Compound  Space group  System  Method  Result  observed
tetragonal Er$_{2}$CuO$_{4}$ (erbium copper oxide)  I4/mmm, No. 139  -  SevenNet-l3i5 (machine-learned potential)  elastic stiffness coefficient c$_{44}$ 22.85 GPa; isotropic Poisson ratio (VRH) 0.335  -
tetragonal Ti-Co-Cu compound Ti$_{3}$Co$_{2}$Cu$_{2}$  I4/mmm, No. 139  -  MACE-MPA-0 (machine-learned potential)  elastic stiffness coefficient c$_{44}$ 88.95 GPa; isotropic Poisson ratio (VRH) 0.332; polycrystalline longitudinal sound velocity 5.865 km/s; speed of sound (shear waves, polycrystal) 2.941 km/s; θ$_{D}$ from the mean sound velocity 410.3 K  -
tetragonal Pt-Ag compound Pt$_{2}$Ag$_{3}$  I4/mmm, No. 139  same cell size and shape as Pt$_{2}$Pd$_{3}$  MACE-MPA-0 (machine-learned potential)  elastic stiffness coefficient c$_{44}$ 92.52 GPa; isotropic Poisson ratio (VRH) 0.366; polycrystalline longitudinal sound velocity 4.466 km/s; speed of sound (shear waves, polycrystal) 2.050 km/s; θ$_{D}$ from the mean sound velocity 276.1 K  -
CuTlS2  P-4m2  -  MACE-MPA-0 (machine-learned potential)  elastic stiffness coefficient c$_{44}$ 17.71 GPa; isotropic Poisson ratio (VRH) 0.349; polycrystalline longitudinal sound velocity 3.535 km/s; speed of sound (shear waves, polycrystal) 1.701 km/s; θ$_{D}$ from the mean sound velocity 200.4 K  -
tetragonal Pt-Cu compound Pt$_{3}$Cu$_{5}$  P4mm, No. 99  -  SevenNet-l3i5 (machine-learned potential)  elastic stiffness coefficient c$_{44}$ 95.89 GPa; isotropic Poisson ratio (VRH) 0.362; polycrystalline longitudinal sound velocity 4.363 km/s; speed of sound (shear waves, polycrystal) 2.031 km/s; θ$_{D}$ from the mean sound velocity 287.0 K  -
rhombohedral Cd$_{2}$Mg$_{5}$S$_{7}$ (cadmium magnesium sulfide)  R3m, No. 160  -  PET-OMat-S (machine-learned potential)  elastic stiffness coefficient c$_{44}$ 17.15 GPa; isotropic Poisson ratio (VRH) 0.345; polycrystalline longitudinal sound velocity 5.279 km/s; speed of sound (shear waves, polycrystal) 2.566 km/s; θ$_{D}$ from the mean sound velocity 297.7 K  -
TiIr4Al3  P4/mmm  -  PET-OMat-S (machine-learned potential)  elastic stiffness coefficient c$_{44}$ 111.6 GPa; isotropic Poisson ratio (VRH) 0.289; polycrystalline longitudinal sound velocity 5.324 km/s; speed of sound (shear waves, polycrystal) 2.901 km/s; θ$_{D}$ from the mean sound velocity 398.2 K  -
rhombohedral Pb$_{5}$S$_{2}$SeTe$_{2}$  R$\bar{3}$m, No. 166  -  PET-MAD-S 1.6 (machine-learned potential)  elastic stiffness coefficient c$_{44}$ 37.81 GPa; isotropic Poisson ratio (VRH) 0.286; polycrystalline longitudinal sound velocity 3.161 km/s; speed of sound (shear waves, polycrystal) 1.730 km/s; θ$_{D}$ from the mean sound velocity 183.7 K  -
tetragonal LaRuVSi$_{2}$ (lanthanum ruthenium vanadium silicide)  I$\bar{4}$m2, No. 119  -  PET-OMat-S (machine-learned potential)  elastic stiffness coefficient c$_{44}$ 0.62 GPa; isotropic Poisson ratio (VRH) 0.441; polycrystalline longitudinal sound velocity 4.604 km/s; speed of sound (shear waves, polycrystal) 1.501 km/s; θ$_{D}$ from the mean sound velocity 193.9 K  -
rhombohedral Zr-Co-Ni-Zn compound Zr$_{4}$Co$_{2}$NiZn  R$\bar{3}$m, No. 166  -  SevenNet-l3i5 (machine-learned potential)  elastic stiffness coefficient c$_{44}$ 24.17 GPa; isotropic Poisson ratio (VRH) 0.427; polycrystalline longitudinal sound velocity 4.689 km/s; speed of sound (shear waves, polycrystal) 1.669 km/s; θ$_{D}$ from the mean sound velocity 220.3 K  -
tetragonal Zr-Pt-Cu compound ZrPt$_{6}$Cu  P4/mmm, No. 123  -  PET-MAD-S 1.6 (machine-learned potential)  elastic stiffness coefficient c$_{44}$ 95.36 GPa; isotropic Poisson ratio (VRH) 0.323; polycrystalline longitudinal sound velocity 4.011 km/s; speed of sound (shear waves, polycrystal) 2.051 km/s; θ$_{D}$ from the mean sound velocity 275.1 K  -
kesterite copper zinc silicon sulfide  -  -  PET-MAD-S 1.6 (machine-learned potential)  elastic stiffness coefficient c$_{44}$ 45.96 GPa; isotropic Poisson ratio (VRH) 0.319; polycrystalline longitudinal sound velocity 5.536 km/s; speed of sound (shear waves, polycrystal) 2.854 km/s; θ$_{D}$ from the mean sound velocity 363.5 K  -
tetragonal MgZnSiAl$_{2}$  I4mm, No. 107  -  PET-OMAD-S (machine-learned potential)  elastic stiffness coefficient c$_{44}$ 13.99 GPa; isotropic Poisson ratio (VRH) 0.378; polycrystalline longitudinal sound velocity 5.334 km/s; speed of sound (shear waves, polycrystal) 2.362 km/s; θ$_{D}$ from the mean sound velocity 304.9 K  -
L12 Ni$_{3}$Ge  -  -  HISS  elastic stiffness coefficient c$_{44}$ 120.8 GPa; isotropic Poisson ratio (VRH) 0.315; polycrystalline longitudinal sound velocity 6.032 km/s; speed of sound (shear waves, polycrystal) 3.135 km/s; θ$_{D}$ from the mean sound velocity 472.6 K  C44 103 GPa (L12)
tetragonal Hf-Ru-Rh compound Hf$_{6}$RuRh  I4/mmm, No. 139  -  PET-OMat-S (machine-learned potential)  elastic stiffness coefficient c$_{44}$ 67.11 GPa; isotropic Poisson ratio (VRH) 0.305; polycrystalline longitudinal sound velocity 3.938 km/s; speed of sound (shear waves, polycrystal) 2.084 km/s; θ$_{D}$ from the mean sound velocity 257.1 K  -
tetragonal Fe$_{5}$Ga$_{2}$Si (iron gallium silicide)  I4/mmm, No. 139  -  SevenNet-0 (machine-learned potential)  elastic stiffness coefficient c$_{44}$ 94.09 GPa; isotropic Poisson ratio (VRH) 0.357; polycrystalline longitudinal sound velocity 5.423 km/s; speed of sound (shear waves, polycrystal) 2.554 km/s; θ$_{D}$ from the mean sound velocity 376.8 K  -